Task: estimate the optB88-vdW//rev-vdW-DF2 result for the reaction CH2NH2* → CHNH2* + H* on Ru(10-11) (remark: the same calculation in rev-vdW-DF2 missed its lab check).
Answer: ETS − EIS, with the adsorbed reactant as initial state 0.38 eV

Q: What does optB88-vdW//rev-vdW-DF2 give for the reaction Hf(N(CH3)2)(NH2)* → Hf(N(CH3)2)(NH)* + H* on Hf/N-terminated HfN(100) (remark: the same calculation in rev-vdW-DF2 missed its lab check; the program warned about an electronic state; the barrier may be too low, as DFT didn't follow the whole path)?
A: The ETS − EIS, with the adsorbed reactant as initial state is 0.85 eV.

Q: What does optB88-vdW//rev-vdW-DF2 give for O-O bond scission in adsorbed O2 to give 2 O* on Ir(111) (remark: the same calculation in rev-vdW-DF2 missed its lab check)?
A: The ETS − EIS, with the adsorbed reactant as initial state is 0.10 eV and the transition-state level on the energy profile, with the gas-phase reactant as zero is -1.51 eV.

Q: What does RPBE//rev-vdW-DF2 give for the surface reaction cyclo[CH2CH2CH2CH2CH2CH2](ads) → cyclo[CH2CH2CH2CH2CH2CH](ads) + H(ads) on Rh(111) (remark: the reactant is unbound in this method, so this means little)?
A: The ETS − EIS, with the adsorbed reactant as initial state is 0.89 eV.

Task: estimate the rev-vdW-DF2 result for the reaction MoF2* → MoF* + F* on Mo(110) precovered with 6.2 I per nm² (1.12 nm² cell) (remark: this method missed its lab check on clean surfaces' barriers; the saddle has no imaginary mode on a rigid slab).
Answer: ETS − EIS, with the adsorbed reactant as initial state 0.51 eV, ETS − E(separately adsorbed products) 0.64 eV and transition-state energy relative to that on the clean surface, both referenced to the gas phase 0.87 eV

Q: What does rev-vdW-DF2 give for the chain-breaking step C6* → CCCC* + C2* on the Al/Co-terminated CoAl(110) slab (chain-C6: a chain of bare carbon atoms) (remark: this method missed its lab check; the barrier may be too low, as DFT didn't follow the whole path)?
A: The ETS − EIS, with the adsorbed reactant as initial state is 1.34 eV.

Task: estimate the RPBE//rev-vdW-DF2 result for breakdown of CH3CH already adsorbed on Al/Sc-terminated Al3Sc(111) into CH3* and CH*.
Answer: ETS − EIS, with the adsorbed reactant as initial state 1.88 eV

Task: estimate the optB88-vdW//rev-vdW-DF2 result for the reaction Me-amd* → CH3NC(CH3)NCH2* + H* on Al/Ni-terminated NiAl(110) (Me-amd: N,N'-dimethylacetamidinate) (remark: the same calculation in rev-vdW-DF2 missed its lab check).
Answer: ETS − EIS, with the adsorbed reactant as initial state 1.22 eV